r2SCAN ΔSCF gives an O atom (neighbours Ga at 1.89 Å (which has 4 O), Zn at 1.97 Å (4 O), Zn at 2.06 Å (4 O), Zn at 2.08 Å (3 O); 2.61 Å from the defect) at an O vacancy holding one H (charge -1; as H on metal; the missing O was bonded to 2 Ga and 2 Zn; nearest metals Zn at 1.3 Å, Ga at 1.9 Å, Ga at 2.4 Å, Zn at 2.5 Å and Zn at 2.9 Å) in amorphous indium gallium zinc oxide with an atomic ratio of In:Ga:Zn = 1:1:4 (remark: not checked against measurements; a learned potential made the glass; metals trap two of the electrons, and in HSE06 such forms are almost never as stable as charge +1; without the cell's charged background, about 0.2 eV higher per unit of positive charge) a core-level O 1s binding-energy shift (relative to its element's mean in the defect-free film) of 0.67 eV. r2SCAN ΔSCF gives an O atom (neighbours Ga at 1.78 Å (which has 4 O), Ga at 1.84 Å (4 O), In at 2.25 Å (6 O); 3.31 Å from the defect) at an O vacancy holding one H (charge -1; as H on metal; the missing O was bonded to 3 Ga; nearest metals Ga at 2.0 Å, Ga at 2.0 Å, Ga at 2.6 Å, In at 3.2 Å and Ga at 3.3 Å) in a-In-Ga-O (cation ratio In:Ga = 1:2) (remark: not checked against measurements; a learned potential made the glass; metals trap two of the electrons, and in HSE06 such forms are almost never as stable as charge +1; without the cell's charged background, about 0.2 eV higher per unit of positive charge) a core-level O 1s binding-energy shift (relative to its element's mean in the defect-free film) of 0.24 eV. r2SCAN ΔSCF predicts that an O atom (of a hydroxyl; neighbours Zn at 2.06 Å (which has 4 O), Zn at 2.18 Å (4 O), In at 2.35 Å (6 O); H at 0.969 Å; 0.97 Å from the defect) at an O vacancy holding two H (charge +2; as one H on metal and a hydroxyl; the missing O was bonded to 3 In and 1 Zn; nearest metals In at 2.1 Å, In at 2.3 Å, Zn at 2.3 Å, In at 2.6 Å and Ga at 3.3 Å) in amorphous indium gallium zinc oxide with an atomic ratio of In:Ga:Zn = 4:1:1 (remark: a learned potential made the glass; without the cell's charged background, about 0.2 eV higher per unit of positive charge) has a core-level O 1s binding-energy shift (relative to its element's mean in the defect-free film) of 1.96 eV. HSE06 ΔSCF on r2SCAN+rVV10 geometries predicts that an O atom (bonded to C and Si) of intact adsorbed Si(OEt)4 on pristine (-111) facet of m-ZrO2 (coverage 0.75 per nm²) (remark: not checked against measurements) has a core-level O 1s binding-energy shift (relative to O bonded to C and Si in gaseous Si(OEt)4) of -0.39 eV. r2SCAN ΔSCF predicts that an O atom (neighbours Zn at 1.88 Å (which has 3 O), Zn at 2.03 Å (4 O), Zn at 2.03 Å (5 O), In at 2.15 Å (6 O)) in a-In-Zn-O (cation ratio In:Zn = 1:5) (defect-free, quenched sample 6) (remark: not checked against measurements; a learned potential made the glass) has a core-level O 1s binding-energy shift (relative to its element's mean in the defect-free film) of -0.01 eV. LAK ΔSCF on r2SCAN geometries predicts that an O atom (neighbours Ga at 1.81 Å (which has 4 O), Ga at 1.90 Å (4 O), In at 2.13 Å (6 O); 3.4 Å from the defect) at an O vacancy (charge 0; the missing O was bonded to 1 In and 2 Ga; nearest metals In at 1.5 Å, Ga at 1.9 Å, In at 3.2 Å, Ga at 3.2 Å and Ga at 3.4 Å) in a-In-Ga-O (cation ratio In:Ga = 2:1) (remark: not checked against measurements; a learned potential made the glass; includes a lasting rearrangement of the glass) has a core-level O 1s binding-energy shift (relative to its element's mean in the defect-free film) of 0.30 eV. PBEsol ΔSCF on r2SCAN+rVV10 geometries gives a surface O atom (bonded to 3 La, and to Ta of the adsorbate; 0.2 Å below the adsorbate-free surface's top heavy atom) beside the adsorbed product of the step O-H* + O-Ta(NMe2)4* → (O)2Ta(NMe2)3* + HNMe2 (earlier: Ta(NMe2)5 binds at O-H and loses NMe2 as HNMe2) on hydroxylated hexagonal La2O3(0001) (10.0 OH/nm²) (coverage 0.83 per nm²) (remark: its lab check passed, but had no case like this; one of several forms of this termination; the surface is metastable, as it has a lower form; the substrate's O line converged slowly; the product may have lower forms; a little less sure, as it converged slowly) a core-level O 1s binding-energy shift (relative to the substrate's own line) of 0.41 eV. r2SCAN ΔSCF predicts that a silicon substitutional on aluminum complexed with a vacant aluminum site in rhombohedral LaAlO3 (charge -2, atom: O with 1 Si at 1.71 Å and 4 La at 2.46 to 2.72 Å, 1.7 Å from the defect) (remark: such values missed their lab check) has a core-level O 1s binding-energy shift (relative to the perfect crystal) of -0.42 eV, an initial-state part of the O 1s shift (relative to the perfect crystal) of -0.39 eV and a final-state (screening) part of the O 1s shift (relative to the perfect crystal) of -0.03 eV. HSE06 ΔSCF gives an O atom (bonded to 2 Si at 1.59 to 1.64 Å with an angle of 168°; 2.8 Å from the defect's centre; 2.6 Å into the amorphous SiO2 from the interface at the Si face (0001) of 4H-SiC) at a Si dangling bond (backed by three C) with added SH (charge 0; 0.8 Å into the amorphous SiO2 from the interface at the Si face (0001) of 4H-SiC) in a stack of SiO2 on the basal planes of 4H-SiC (remark: atoms' shifts narrowly missed their lab check; one small model of the interface) a core-level O 1s binding-energy shift (relative to the same atom without the defect) of -0.78 eV. r2SCAN ΔSCF gives a hydroxyl's O at interstitial H (charge +1) in amorphous InGaZnO4 (cooled at 270 K/ps) (remark: a learned potential made the glass; without the cell's charged background, about 0.2 eV higher per unit of positive charge; some sites include a lasting rearrangement of the glass) a core-level O 1s binding-energy shift (relative to its element's mean in the defect-free film, mean over the 6 sites where it's bonded to 1 In and 2 Zn) of 1.48 eV. r2SCAN ΔSCF predicts that an O atom (neighbours Zn at 1.87 Å (which has 4 O), Zn at 1.93 Å (4 O), Zn at 1.93 Å (4 O), In at 2.29 Å (4 O); 2.53 Å from the defect) at an O vacancy with one H 2.8 Å away (charge -1; as H on metal; the missing O was bonded to 1 In, 1 Ga and 2 Zn; the metals nearest to the vacant site are Ga at 1.5 Å, In at 1.8 Å, Zn at 2.7 Å, Zn at 2.9 Å and Zn at 3.0 Å) in amorphous indium gallium zinc oxide with an atomic ratio of In:Ga:Zn = 3:1:2 (remark: not checked against measurements; a learned potential made the glass; it may ionize in a larger cell; metals trap two of the electrons, and in HSE06 such forms are almost never as stable as charge +1; without the cell's charged background, about 0.2 eV higher per unit of positive charge) has a core-level O 1s binding-energy shift (relative to its element's mean in the defect-free film) of -0.40 eV. HSE06 ΔSCF on r2SCAN+rVV10 geometries gives an O atom (bonded to H and O, and to Al of the surface) of intact adsorbed H2O2 on non-crystalline Al2O3 carrying 7.2 fluorine atoms per nm² of surface (coverage 0.90 per nm²) (remark: not checked against measurements; one small patch, and a learned potential made the glass; the surface is metastable, as it has a lower form; a bond of the surface opens; less sure, as electrons probably drifted into a level that the hole pulls down) a core-level O 1s binding-energy shift (relative to O bonded to H and O in gaseous H2O2) of 1.47 eV.